Simulation summary

According to DFT-r2SCAN, GaAlAsSb (I212121) has a polycrystalline P-wave velocity of 4.941 km s⁻¹, a shear sound speed (polycrystalline) of 2.870 km s⁻¹ and a Debye temperature Θ$_{D}$ from the average sound velocity of 320.7 K.

According to PET-OMAD-S (machine-learned potential), L12 LuAl$_{3}$ (at the lattice parameters of LuGa$_{3}$) has a polycrystalline P-wave velocity of 5.033 km s⁻¹, a shear sound speed (polycrystalline) of 3.087 km s⁻¹ and a Debye temperature Θ$_{D}$ from the average sound velocity of 388.3 K.